Computed values

[r²SCAN+rVV10] rhombohedral NaZnSnPS in R3m, #160: net moment = 0.00 μB per atom
[DFT (r2SCAN)] trigonal RaAg2SnS4 in P3_121, #152: net moment = 0.00 μB per atom
[DFT (r2SCAN)] orthorhombic SiN (silicon mononitride) in Cmc2_1, #36: net moment = 0.00 μB per atom
[hybrid DFT (HSE06)] triclinic Ba7Cu8PtSi16O48 in P1, #1 (remark: the magnetic order is undecided): net moment = 0.00 μB per atom
[DFT (r2SCAN)] orthorhombic Ce2Ir3Al9 in Cmcm, #63: net moment = 0.00 μB per atom
[r²SCAN+rVV10] hexagonal PbO2 (lead(IV) oxide) in P6_3mc, #186: net moment = 0.00 μB per atom
[DFT (r2SCAN)] trigonal Pd2Cu in P-3m1, #164: net moment = 0.00 μB per atom
[DFT (PBEsol)] Mo4RuOsSi2 in P4mm: net moment = 0.00 μB per atom
[r²SCAN+rVV10] tetragonal Cs2MgBr2Cl2 in I4/mmm, #139: net moment = 0.00 μB per atom
[DFT (r2SCAN)] cubic Ti13Nb3N16 in Pm-3m, #221: net moment = 0.00 μB per atom
[r²SCAN+rVV10] orthorhombic KCuHfTe3 in Cmcm, #63: net moment = 0.00 μB per atom
[DFT (PBEsol)] hexagonal Ti2Nb2C3As in P6_3/mmc, #194: net moment = 0.00 μB per atom
[DFT (r2SCAN)] CaCu3AlSi in P2/m: net moment = 0.00 μB per atom
[r²SCAN+rVV10] monoclinic PdPtAs4 in P2_1/c, #14: net moment = 0.00 μB per atom
[r²SCAN+rVV10] orthorhombic CsBaSb in Pnma, #62: net moment = 0.00 μB per atom
[DFT (r2SCAN)] orthorhombic Ga2SnO4 in Ama2, #40: net moment = 0.00 μB per atom
[r²SCAN+rVV10] orthorhombic TbIrSe3 in Pnma, #62 (remark: 4f moments left out): net moment = 0.00 μB per atom
[DFT (r2SCAN)] tetragonal URh6Sn in P4/mmm, #123: net moment = 0.00 μB per atom
[hybrid DFT (HSE06)] normal spinel magnesium orthostannate in Fd-3m, #227: net moment = 0.00 μB per atom
[DFT (r2SCAN)] orthorhombic Mn3Al2B4 in Immm, #71: net moment = 0.00 μB per atom
[r²SCAN+U] monoclinic Sr6Ti5O14(O2)2 in P2_1/c, #14: net moment = 0.00 μB per atom
[DFT (r2SCAN)] orthorhombic Ac2PtSn6 in Cmmm, #65: net moment = 0.00 μB per atom
[hybrid DFT (HSE06)] orthorhombic manganese germanium nitride: net moment = 0.00 μB per atom
[DFT (r2SCAN)] tetragonal ordered Mg0.5Hg0.25Cd0.25S in I-42m, #121: net moment = 0.00 μB per atom